Calculated properties

AlGeO₃ (P3̄1m), (101̄0) surface plane, 8.4 Å thick layer / MS-PBEl / ionization potential: 6.62 eV
LaAuAgGe2 (I-4m2), (100) surface, 6.5 Å film / DFT (r2SCAN) / density of states within about 0.2 eV of the Fermi level: 0.484 states/eV per atom
Pt8Sb (I4/mmm), neutral Sb-on-Pt antisite (next to 11 Pt and 1 Sb), 27-atom cell / DFT-PBEsol / density of states within about 0.4 eV of the Fermi level: 0.804 states/eV per atom
Sr4CdCuP2As2 (Cm) / BEEF-vdW (remark: doubtful: it includes the strain energy of another functional's geometry) / energy of mixing from Sr2CuPAs and Sr2CdPAs in the Cmc21 structure: 8.148 meV/atom
TaNb8 (I4/mmm), neutral Nb vacancy (next to 8 Nb), 27-atom cell / DFT (r2SCAN) / density of states within about 0.4 eV of the Fermi level: 1.286 states/eV per atom
Ag₅Au₆Cu (Immm), (001) surface plane, 6.1 Å thick layer / SG4 (remark: doubtful: it includes the strain energy of another functional's geometry) / surface energy: 1.20 J/m²
RhAl3 (P63/mmc), (0001) surface, 3.9 Å film / DFT (r2SCAN) / surface energy: 1.72 J/m²
ordered Al₀.₅In₀.₅Se (Cm) / r²SCAN+D4 (remark: doubtful: it includes the strain energy of another functional's geometry) / energy of mixing from InSe and AlSe in the R3m structure: -21.63 meV/atom
BaCa2Au2 (Cmc21), Rb substituting for Ba, 1 in 6 / r²SCAN+SOC (remark: doubtful: it includes the strain energy of another functional's geometry) / substitution energy: 0.87 eV
Sr3As2 (Immm), (100) surface, 13.7 Å film / DFT-PBEsol / work function: 3.01 eV
S₄Sb₆Te₅ (Cm) / DFT (LDA) / computed band gap: 0.25 eV
ordered Mg₀.₁₂₅Zn₀.₈₇₅Se₀.₂₅Te₀.₇₅ (Cm), In substitutional on Zn (In_Zn) (site 6 of 7), 1 in every 14 substituted / DFT (r2SCAN) / lattice constant a: 14.27 Å / lattice constant b: 4.338 Å / lattice constant c: 14.85 Å / mean distance from the doped site to its 4 nearest neighbours: 2.836 Å / change in volume per atom: 2.513 %
ordered InGaS₂.₅Se₀.₅ (C2) / hybrid DFT (HSE06) / computed band gap: 0.98 eV
Li3CeBi2 (P-3m1) / DFT (r2SCAN) / energy of formation: -0.85 eV per atom
RaSr2PdO5 (Immm) / DFT-PBEsol / volume: 15.3 Å³ per atom
CdPb₂S₃ (P3̄m1), neutral Cd vacancy defect (Vac_Cd), pure-element reservoirs, 24-atom supercell / PET-OMat-S (machine-learned potential) / defect formation energy: 2.09 eV
AgAuZr₂ (P4/mmm), (110) surface plane, 8.6 Å thick layer / HSEsol+SOC / computed band gap: 0.00 eV
Ir₈Ni₃ (C2/m), (001) surface plane, 9.3 Å thick layer / DFT-PBEsol / density of states within about 0.2 eV of the Fermi level: 1.698 states/eV per atom
La₂Sr (I4/mmm) / DFT-PBEsol / energy of formation: 0.08 eV per atom
Mo₂N₄Na₈OS₃ (P1) / PET-MAD-S 1.6 (machine-learned potential) / shear modulus (Hill average): 14.46 GPa / Young's modulus (Hill average): 37.71 GPa / highest zone-centre vibration of the computed cell: 945.2 cm⁻¹ / Poisson's ratio (Hill average): 0.304 / longitudinal speed of sound in a polycrystal: 4.412 km/s / transverse speed of sound in a polycrystal: 2.343 km/s
GaGe₂Pd₈ (Immm), (001) surface plane, 17.4 Å thick layer / DFT (r2SCAN) / mean distance to the nearest neighbour: 2.543 Å / distance between the film's outermost nuclei: 15.73 Å / shortest distance between two atoms: 2.480 Å
rock-salt MgSe (Fm-3m), Au substituting for Mg, 1 in 16 / DFT-PBEsol / substitution energy: 3.76 eV
BiLiSr (Pnma), (100) surface plane, 12.1 Å thick layer / HSEsol (remark: doubtful: the cells may differ in a second way, such as a distortion that only some of them made, so their differences needn't come from the stated change) / computed band gap: 0.91 eV
ordered Cd₀.₆Zn₀.₄S₀.₄Te₀.₆ (Cm), neutral H interstitial (Hᵢ), periodic cell with 30 atoms / r²SCAN+D3(BJ)-ATM (remark: doubtful: the moment doesn't fit the electron count, so bands are partly filled on this k-mesh) / computed gap between filled and empty levels: 0.000 eV
FeIr₂Pd (R3m), (112̄0) surface plane, 4.0 Å thick layer / hybrid DFT (HSE06) (remark: doubtful: it includes the strain energy of another functional's geometry) / surface energy: 2.12 J/m²
NbRh (P2/m) / DFT (r2SCAN) / density of states within about 0.2 eV of the Fermi level: 0.962 states/eV per atom
Ag₂S₂SeSn (Cmc2₁), (100) surface plane, 6.1 Å thick layer / DFT (LDA) (remark: doubtful: it includes the strain energy of another functional's geometry) / surface energy: 0.32 J/m²
MgCrO₄ (magnesium chromate(VI)) (C2/m), neutral O self-interstitial (Oᵢ), pure-element reservoirs, 24-atom supercell / TM (remark: doubtful: it includes the strain energy of another functional's geometry) / defect formation energy: 1.21 eV
Cd₂S₃Te₃Zn₄ (P3m1), neutral S vacancy defect (Vac_S) (next to 4 Zn), periodic cell with 48 atoms / hybrid DFT (HSE06) / computed widest gap near the Fermi level: 1.040 eV / computed gap between filled and empty levels: 1.040 eV
MgLa2 (Cmcm), (100) surface, 7.6 Å film / DFT-PBEsol / surface energy: 0.89 J/m²
F₆ReSr (Fm3̄m), (001) surface plane, 13.0 Å thick layer / hybrid DFT (HSE06) / mean distance to the nearest neighbour: 2.002 Å / distance between the film's outermost nuclei: 12.60 Å / shortest distance between two atoms: 1.891 Å
ordered Mg₀.₅Zn₀.₅SiP₂ (I4̄) / hybrid DFT (HSE06) / computed widest gap near the Fermi level: 2.018 eV / computed gap between filled and empty levels: 2.018 eV